First-principles data

Crystal & Symmetry & System & Method & Remark & Largest host-atom relaxation distance [Å] \\
\hline
InAl3N4 & Pm & neutral N-site vacancy (site 3 of 8), 32-atom cell & r2SCAN meta-GGA & - & 0.337 \\
In2Ga5As5Sb2 & Cm & neutral Ga interstitial, 42-atom cell & r2SCAN meta-GGA & doubtful: the result may have an error that comes from the set-up or the analysis & 2.542 \\